According to r²SCAN, Si replacing Mo at the coincidence heterointerface of the tetragonal polymorph of MoSi2, (110) face, and the Ta-terminated (0001) face of WC-prototype TaN (substituting on the most compressed Mo site, one antisite atom per 0.71 nm², matched at 4:9 surface cells, rotated by 0.1°, TaN strained by 2.8% and 2.5%) (remark: not checked against measurements; an idealized interface, with no sites tried inside the TaN) has a segregation energy relative to a substitutional site in bulk MoSi2 (negative = favorable segregation) of -0.11 eV.
At the optB88-vdW on rev-vdW-DF2 geometries level, an ordered monolayer of the amine C10H6F17N (R-NH2 → RNH2*, R = 1H,1H,2H,2H-perfluorodecyl) on bare Re(0001) (remark: not checked against measurements; a small difference, which magnifies errors) shows an incremental reaction energy per added molecule (2.54 → 3.05 nm⁻², negative if exothermic) of -1.6 eV and an incremental reaction energy per added molecule (3.05 → 3.81 nm⁻², negative if exothermic) of -2.2 eV.
At the rev-vdW-DF2 level, the band of the bend of OH bonded to Si (mixed with the Si-O stretch of OH bonded to Si; motion of the slab's own bonds; the highest in wavenumber of 3 such; 2 modes per cell) at the reacting site before the step O-H* + O-Si(nPr)Cl2* → (O)2Si(nPr)Cl* + HCl (earlier: Si(nPr)Cl3 binds at O-H and loses Cl as HCl) on amorphous SiO2 with 4.1 OH per nm² (1.5 nm² cell) (remark: not checked against measurements; one small patch, and a learned potential made the glass) shows a surface-normal component of the infrared intensity per cell of 40 km/mol.
At the r²SCAN ΔSCF on r²SCAN+rVV10 geometries level, an O atom (bonded to H and C, and to La of the surface) of intact adsorbed acetic acid on bare h-La2O3(0001) (coverage 0.83 per nm²) (remark: its lab check passed, but had no case like this; the substrate's O line converged slowly; at best metastable, as a reacted form is lower; a little less sure, as it converged slowly) shows an oxygen 1s core-electron binding energy shift (ΔCEBE) from the same level in the substrate of 3.81 eV and a screening component of the substrate-referenced oxygen 1s binding-energy shift of 1.74 eV.
According to RPBE//rev-vdW-DF2, the splitting of surface-bound SiFN(CH3)2 into surface-bound SiN(CH3)2 and one fluorine adatom on the silicon/titanium-terminated (131) face of C54 TiSi2 (a-axis shortest, c-axis longest) has an activation barrier relative to the adsorbed reactant of 0.09 eV.
According to PBE0-D3(BJ)//ωB97X-D3(BJ), the gas-phase oxidative addition Pt(acac)2 + CH3CH2I → Pt(C2H5)(acac)2I (acac: acetylacetonate) (remark: the same calculation in ωB97M-V missed its lab check on activation energies; backside and radical paths weren't searched) has a singlet TS enthalpy relative to isolated reactants (T = 298 K) of 169.8 kJ mol⁻¹.
At the HSE level, the Sb–vacancy pair (E center) (Sb_Ge–V_Ge) in Ge-I (at the measured lattice, charge 0, spin 1/2, about Cs symmetry, nucleus: Ge with 3 Ge at 2.47 Å, with the most spin) shows a spin-up minus spin-down electron count in the atom's Voronoi cell of 0.433 electrons, a PAW-sphere s spin population of the atom of 0.050 electrons, a spin-up minus spin-down p occupation in the atom's PAW sphere of 0.192 electrons and an integrated d spin density inside the atomic PAW sphere of -0.001 electrons.
At the ωB97X-D3(BJ) level, the pre-reaction complex of the gas-phase ligand exchange In(CH3)3 + SiCl(CH3)3 → In(CH3)2Cl + Si(CH3)4 (singlet) shows a molar entropy at 298 K and 1 bar referenced to the isolated reactants of -164.2 J/(mol K) and a Hirshfeld group charge Q of the atoms originating from the first reactant of -0.18 e.
According to HSE, a N–H defect pair (N_O–H_i) in ferroelectric orthorhombic HfO2 (charge -1, spin 1/2, on the O site with 3 Hf at a mean 2.10 Å, about C1 symmetry, nucleus: H with 1 N at 1.02 Å and 2 Hf at 2.37 to 2.41 Å, part of the defect, 2.76 Å from the atom with the most spin) (remark: this charge is never the stable one; the electron may be partly the host's own) has an isotropic ¹H HFCC a_iso of 1.17 MHz, a ¹H anisotropic hyperfine constant b (A∥ = a + 2b) of 1.44 MHz and a spin-up minus spin-down electron count in the atom's Voronoi cell of 0.005 electrons.
At the r²SCAN+rVV10 level, the reaction La-O + H2 → La-H + H-O of one molecule with one La-O bond in LaAlO3 in the amorphous state (at one 2.79 Å bond picked for a low transition state, with the attacked La bonded to 6 O, and the leaving O to 4 La at angles of 87°, 127° and 130° to the bond, in the product) (remark: a learned potential made the glass; other bonds change too; the attacked bond doesn't fully break) shows a Bader charge on the attacked La atom of 2.11 e, a Bader charge of the leaving oxygen of -1.37 e, an AIM charge on the attacking hydrogen atom from the reactant molecule of -0.69 e and a Bader charge on the transferred H atom of 0.57 e.
According to r²SCAN, a H–H defect pair (H_i–H_i) in hexagonal GeO2 (charge 0) has an avg. Bader charge (2 O sites, 2.3 Å from defect center) of -1.27 e, an avg. Bader charge (2 O sites, 2.4 Å from defect center) of -1.26 e, an avg. Bader charge (2 Ge sites, 2.6 Å from defect center) of 2.53 e, an avg. Bader charge (2 O sites, 2.7 Å from defect center) of -1.26 e, an avg. Bader charge (2 Ge sites, 2.9 Å from defect center) of 2.52 e and an avg. Bader charge (2 O sites, 2.9 Å from defect center) of -1.27 e.
At the HSE level, interstitial H near the interface of HfO2 on GaAs(110) (1.9 Å into the GaAs from interface 2, the lower (110) face of GaAs against HfO2, bonded to 1 As + 1 Ga at charge +1, bonded to 1 Ga at charge -1) (remark: one site in one model; a metastable level; includes a wider rearrangement of the stack; not converged with the cell's size; this method missed its lab check; includes rebonding) shows a defect transition level above the valence band of GaAs for charge 0 → -1, without lattice relaxation after the transition of 1.26 eV, a structural relaxation energy after vertical charging, q = 0 to q = -1 of 1.25 eV and a configuration-coordinate difference ΔQ between the 0 and -1 charge states of 15.6 amu^½ Å.
According to DD-PBE0 on HSE06 geometries, a Ga–H defect pair (Ga_Si–H_i) in 4H-SiC (4H polytype, charge -1, spin 1/2, on the quasi-cubic site of Si, about Cs symmetry, nucleus: Si with 4 C at 1.88 to 1.89 Å, 3.97 Å from the atom with the most spin) (remark: this charge is never the stable one) has a spin-up minus spin-down electron count in the atom's Voronoi cell of 0.016 electrons.
According to HSE06 on r²SCAN+rVV10 geometries, wz-ZnO with a cation-site Cd concentration of 25% ((0001) film at +1% biaxial strain, one quasi-random Zn36Cd12O48 cell, uniform polarization reversal through the layered hexagonal structure) has a calculated electronic band gap (at the transition state) of 2.23 eV.
At the HSE06 ΔSCF level, an Al atom (bonded to 5 O at 1.80 to 2.00 Å; bonded to the added O; 3.5 Å into the amorphous Al2O3 from the interface) at interstitial O (charge -2; 1.8 Å into the amorphous Al2O3 from the interface) in a stack of amorphous Al2O3 on amorphous InGaZnO4 (remark: atoms' shifts narrowly missed their lab check; one small model of the interface; includes a wider rearrangement of the stack; atoms move off their sites; the frozen core made Al's shifts 12% off in test molecules) shows an Al 2p core-level shift relative to the same atom in the defect-free structure of -0.21 eV.
At the optB86b-vdW on r²SCAN geometries level, Li diffusion by exchange with a vacancy in Ni2Si (#62) (on Ni's site, paired with a vacancy of Ni, axes b < a < c) (remark: the same calculation in r2SCAN missed its lab check) shows a Q at fixed vacancy concentration of 1.20 eV.
At the rev-vdW-DF2 level, the band of the O-H stretch of hydrogen-bonded OH bonded to two Al (the higher in wavenumber of 2 such; one mode per cell) at the reacting site before the step O-H* + HfCl4 → O-HfCl3* + HCl on amorphous Al2O3 surface model (OH coverage = 7.2 nm⁻²) (1.1 nm² cell) (remark: such values missed their lab check in r2SCAN+rVV10; one small patch, and a learned potential made the glass; other bonds also changed, which the equation doesn't show) shows an ω_harm of 3392 cm-1.
At the HSE06-D3(BJ)//r²SCAN+rVV10 level, the ligand transfer F* + BCl3 → Cl* + BFCl2, which hands Cl to the added Hf atom (originally bonded to 6 F) on HfF4 (100) with one HfF4 unit added (1.52 nm² cell) (remark: r2SCAN+rVV10 missed its lab check on barriers; a higher saddle may lie on the way; a more strongly bound state lies off this path) shows an overall barrier including desorption (largest rise from any state to a later one) of 0.53 eV.
At the RPBE on r²SCAN geometries level, dissolved Ag in Au (Fm-3m) (remark: the same calculation in r2SCAN missed its lab check on differences between solutes) shows a Q_vac (equilibrium, from the most stable site) of 0.79 eV.
At the r²SCAN level, V_O + F near the interface of a-HfO2 on a-Al2O3 (1.9 Å into the amorphous HfO2 from interface 1) (remark: one site in one model; the glass itself may hold the carrier; a nearby site is lower; a lower state of another sort isn't counted; the same calculation in HSE06 missed its lab check) shows a (+1/-1) charge transition level above the a-HfO2 VBM of 3.65 eV.
According to r²SCAN on r²SCAN+rVV10 geometries, 2H-WS2:Sb (P63/mmc, [Sb] = 3.7×10²⁰ cm⁻³, 1% of S sites) (bulk layered crystal, periodic array of neutral dopants, at the undoped r2SCAN+rVV10 lattice, no spin-orbit coupling) (remark: the same calculation in HSE06 missed its lab check) has a hole optical mass of 0.767 m_0 and an ωp (unscreened) of 0.813 eV.
According to PBEsol ΔSCF on r²SCAN+rVV10 geometries, a C atom (bonded to O and 2 C) of intact adsorbed hexafluoroacetylacetone (enol) on bare Al(111) slab (coverage 0.91 per nm²) (remark: its lab check passed, but had no case like this) has a C 1s binding energy (referenced to the Fermi level, calibrated to one measured line) of 286.08 eV.
According to r²SCAN+rVV10, an adatom of Al on free-standing monolayer GaTe (remark: the same atoms are lower as another defect; such values missed their lab check) has a (0/+1) level relative to the valence band maximum of 1.33 eV, a donor ionization energy (0/+1) of 0.52 eV and a CTL (+1/0) w.r.t. vacuum of -4.21 eV.
According to r²SCAN+rVV10, the etch step (*Ge)(*Si)GeCl2 + H(g) → (*Si)GeHCl2 + *Ge• (H• breaking the Ge-Ge back bond; once the site has reacted with 1 Cl2) on Si0.5Ge0.5(100)-(2×1):Cl (one Cl per dimer atom) (at a site with one Ge that starts bonded to Cl at 2.18, Cl at 2.27, Si at 2.44 and Ge at 2.52 Å, whose 2.52 Å bond breaks, 1.22 nm² cell) (remark: not checked against measurements; includes the strain of a crowded layer; one random arrangement of the alloy) has an adsorption energy ΔE_ads of the unreacted species (more negative = more strongly bound) of -0.06 eV and a ΔE_rxn (separated reactants → product, best site found) of -1.95 eV.
At the r²SCAN level, a Zn atom (bonded to 4 O; 4.00 Å from the defect) at an O vacancy holding two H (charge 0; as two H on metals; the missing O was bonded to 1 Ga and 3 Zn; nearest metals Zn at 2.0 Å, Ga at 2.2 Å, Zn at 2.3 Å, Zn at 2.3 Å and Ga at 3.3 Å) in amorphous ternary oxide containing gallium and zinc in a mole ratio of 1 to 2 (remark: such values missed their lab check; a learned potential made the glass) shows an electric quadrupole interaction constant C_Q(⁶⁷Zn) of -12.4 MHz and a quadrupole asymmetry parameter η of 0.88.
At the CCSD(T)//ωB97X-D3(BJ) level, the gas-phase dissociation InMe2(dmp) → InMe2 + dmp (dmp: 3-dimethylaminopropyl) (remark: not checked against measurements) shows a ΔE_diss(0 K) of 3.37 eV.
According to r²SCAN, an In atom (bonded to 6 O; 2.96 Å from the defect) at an O vacancy holding two H (charge 0; as two H on metals; the missing O was bonded to 1 In and 2 Ga; nearest metals Ga at 1.9 Å, Ga at 2.0 Å, In at 2.5 Å, In at 3.1 Å and In at 3.3 Å) in amorphous In-Ga oxide (In:Ga = 2:1) (remark: not checked against measurements; a learned potential made the glass; with the core hole its sign may differ) has an initial-state In 1s core-level shift (CLS) from the mean In binding energy in the defect-free film of 0.25 eV and a change in the atom's initial-state In 1s binding energy on introducing the defect of 0.07 eV.
According to HSE, Y on Al's site next to a vacancy of Al in wurtzite AlN (P63mc) (charge -2, spin 1/2, about Cs symmetry, nucleus: N with 3 Al at 1.81 to 2.06 Å and 1 Y at 2.17 Å, 2.91 Å from the atom with the most spin) has an a_iso(¹⁴N) of 6.46 MHz, an axial part b of the ¹⁴N hyperfine interaction (A∥ = a_iso + 2b) of 2.47 MHz, a ¹⁴N NQCC of -1.08 MHz, a η of 0.07, a spin-up minus spin-down electron count in the atom's Voronoi cell of 0.046 electrons and a PAW-sphere s spin population of the atom of 0.003 electrons.
According to r²SCAN+rVV10, the short-circuited VN(111)/Pca2_1-Hf0.5Zr0.5O2(001)/VN(111) heterostructure with each electrode terminated by its V plane (8 cation planes thick, ordered alloy, rock-salt VN strained to fit the film, abrupt single-domain model, polarization counted from cubic fluorite, polarized from bottom to top, with one O moved from the film's outermost layer into the electrode at the bottom interface, one per 79 Å², neutral cell, planes counted from the interface that the polarization points away from) (remark: not checked against measurements; an electrode reconstructed; the defect may be spread over several sites) has a ΔE_band relative to EF at cation plane no. 7 (defective − defect-free) of 0.02 eV and a ΔE_band relative to EF at cation plane no. 8 (defective − defect-free) of -0.02 eV.
According to LAK on r²SCAN geometries, a Zn atom (bonded to 5 O; 3.67 Å from the defect) at an O vacancy (charge 0; the missing O was bonded to 1 Ga and 2 Zn; nearest metals Ga at 1.5 Å, Zn at 1.7 Å, Zn at 2.2 Å, Zn at 3.1 Å and Zn at 3.2 Å) in a-In–Ga–Zn–O with cation ratio In:Ga:Zn = 1:1:4 (remark: such values missed their lab check; a learned potential made the glass) has an electric quadrupole interaction constant C_Q(⁶⁷Zn) of -21.5 MHz.
According to harmonic transition-state theory on RPBE//rev-vdW-DF2, the reaction AlH(CH3)2* → AlH(CH3)* + CH3* on Al/Ni-terminated NiAl(110) precovered with 1.2 iPr-dad per nm² (1.64 nm² cell, iPr-dad: 1,4-diisopropyl-1,4-diazabutadiene) has a log₁₀ of the forward rate constant kf (s⁻¹) at 200 °C of 3.0, a log₁₀ of the forward rate constant kf (s⁻¹) at 300 °C of 4.6, a log₁₀ of the forward rate constant kf (s⁻¹) at 400 °C of 5.7, a log10 of the reverse rate coefficient in s⁻¹ per surface site at 300 °C, for unit coverages of the reacting species of 10.8 and a log10 of the reactive sticking coefficient at 300 °C, neglecting site blocking by the layer of -6.6.
At the optB86b-vdW on r²SCAN geometries level, Ta diffusion by exchange with a vacancy in AlIr (#221) (on Ir's site, paired with a vacancy of Ir) (remark: not checked against measurements; an upper bound; activation energies built on it missed their lab check) shows a barrier to long-range 3D migration of 4.43 eV and a highest saddle-point energy for solute jumps, relative to the most stable solute–vacancy pair of 2.87 eV.